Simulation summary

## CaPd5B2 (space group No. 71)
r²SCAN results
R at λ = 450 nm: 54 %
R at λ = 550 nm: 59 %
R at λ = 633 nm: 62 %
R at λ = 650 nm: 62 %

## Sr2Ir2GaSi (space group P4mm)
r²SCAN results
ρλ along the worst axis: 22.3 ×10⁻¹⁶ Ω m²

## Y2TiSnO7 (space group No. 74)
r²SCAN results
Pugh's ductility index (B/G): 1.83
longitudinal sound velocity v_L: 7.71 km s⁻¹
speed of sound (transverse waves): 4.34 km s⁻¹
Debye sound velocity v_D: 4.83 km s⁻¹
Debye temperature (Θ_D): 624 K
minimum lattice thermal conductivity: 1.7 W/mK

## Rb2Ce2ScS6 (space group C2/m)
r2SCAN+rVV10 results
DOS at the Fermi level: 0.93 per eV per atom